compound & case & theory & remark & result \\
\hline
polar orthorhombic (Pca21) ZrO$_{2}$ with Y on 12.5% of the cation sites and W on 6.25% of the cation sites & cell relaxed to zero stress, single Zr$_{26}$Y$_{4}$W$_{2}$O$_{64}$ SQS, all units switched together via the tetragonal structure & r2SCAN+rVV10 & the tetragonal structure is distorted & volume per cation site at the transition state 34.82 Å³; calculated energy band gap (at the transition state) 2.94 eV \\
polar orthorhombic (Pca21) ZrO2 & (101) film at 0% biaxial strain, uniform polarization reversal with oxygen crossing the cation planes, through Pbcm & r2SCAN+rVV10 & - & volume per cation site at the transition state 33.36 Å³; calculated energy band gap (at the transition state) 4.50 eV \\
polar orthorhombic (Pca21) HfO$_{2}$ with Ba on 6.25% of the cation sites and Nb on 12.5% of the cation sites & cell relaxed to zero stress, single Hf$_{26}$Nb$_{4}$Ba$_{2}$O$_{64}$ SQS, all units switched together via the tetragonal structure & r2SCAN+rVV10 & - & volume per cation site at the transition state 34.24 Å³; calculated energy band gap (at the transition state) 3.08 eV \\
layered hexagonal (held flat) AlN with Zn on 12.5% of the cation sites and W on 4.17% of the cation sites & stress-free, one quasi-random Al40Zn6W2N48 cell & r2SCAN+rVV10 & - & average volume per cation 20.16 Å³; axial ratio c/a 1.280 \\
polar orthorhombic (Pca21) Hf0.5Zr0.5O2 with Ca on 3.12% of the cation sites and Ta on 6.25% of the cation sites & stress-free, one quasi-random Zr15Hf14Ta2CaO64 cell & r2SCAN+rVV10 & - & average volume per cation 33.49 Å³; mean polar shift of the anions from ideal fluorite positions 0.288 angstrom \\
polar orthorhombic ZrO$_{2}$ (space group 29) with cation-site Be at 3.12% and compensating O vacancies on 1.56% of the O sublattice & film constrained in plane to the (111) net of the polar phase, biaxially strained by 0%, own lowest-energy orientation, alloy modeled by one Zr$_{31}$BeO$_{63}$ SQS & r2SCAN+rVV10 & - & average volume per cation 33.89 Å³; σ$_{in}$-plane, mean (+ tensile, − compressive) -0.4 GPa \\
wurtzite ZnO with Co on 4.17% of the cation sites & stress-free, one quasi-random Zn46Co2O48 cell & r2SCAN+rVV10 & - & average volume per cation 23.41 Å³; axial ratio c/a 1.611; mean wurtzite internal parameter u 0.3795; total spin magnetic moment per cell, from a ferromagnetic starting configuration 6 μB \\
silicon-doped wurtzite AlN (6.25% of the cation sites) with 2.08% compensating cation vacancies & (0001) film, -3% biaxial strain, one Al$_{44}$Si$_{3}$N$_{48}$ SQS, lowest-barrier unconstrained switching path found, 48 f.u. & r2SCAN+rVV10 & - & volume per cation site at the transition state 20.09 Å³; transition-state c/a ratio 1.715; calculated energy band gap (at the transition state) 3.51 eV \\
wz-AlN:B,La with 12.5% B and 12.5% La as percentages of all cation sites & zero external stress, single Al$_{36}$B$_{6}$La$_{6}$N$_{48}$ SQS cell, concerted ferroelectric switching via layered hexagonal geometry & r2SCAN+rVV10 & - & volume per cation site at the transition state 21.85 Å³; transition-state c/a ratio 1.253; calculated energy band gap (at the transition state) 1.88 eV \\
(Mg, Mo) co-doped layered hexagonal GaN with 6.25% Mg and 2.08% Mo on the cation sites, layers held flat & stress-free, Ga$_{44}$Mg$_{3}$MoN$_{48}$ SQS supercell, one configuration & r2SCAN+rVV10 & - & average volume per cation 22.30 Å³; axial ratio c/a 1.406 \\
polar orthorhombic (Pca21) ZrO2 with Sc on 6.25% of the cation sites and Cl on 3.12% of the anion sites & stress-free, one quasi-random Zr30Sc2O62Cl2 cell, uniform polarization reversal through the tetragonal structure & r2SCAN+rVV10 & - & volume per cation site at the transition state 34.52 Å³; calculated energy band gap (at the transition state) 4.27 eV \\
(Mg, Mo) co-doped layered hexagonal AlN with 6.25% Mg and 2.08% Mo on the cation sites, layers held flat & stress-free, Al$_{44}$Mg$_{3}$MoN$_{48}$ SQS supercell, one configuration & r2SCAN+rVV10 & - & average volume per cation 19.72 Å³; axial ratio c/a 1.257 \\